DFT results

reaction AlH3(N(CH3)3)* → AlH3* + N(CH3)3* on Mo(110) precovered with 2.3 (Cp) per nm², 1.75 nm² cell | harmonic transition-state theory on rev-vdW-DF2 (remark: this method missed its lab check on clean surfaces' barriers; it may split as it lands; may be too fast, as any rise to the separated fragments isn't counted) | base-10 logarithm of the forward reaction rate constant in s⁻¹ at 200 °C 3.9 | base-10 logarithm of the forward reaction rate constant in s⁻¹ at 300 °C 5.6 | base-10 logarithm of the forward reaction rate constant in s⁻¹ at 400 °C 6.9
monoclinic hafnium oxide, pair made of magnesium replacing hafnium and tantalum replacing hafnium, charge 0, spin 1/2, about C1 symmetry, nucleus: Ta with 7 O at 1.88 to 2.27 Å, part of the defect, 3.72 Å from the atom with the most spin | PBEsol on HSE06 geometries (remark: transition-metal guests' couplings missed their lab check; this charge is never the stable one; the isotropic part lacks core polarization) | anisotropic hf constant b(¹⁸¹Ta) (defined by A∥ = a + 2b) -0.21 MHz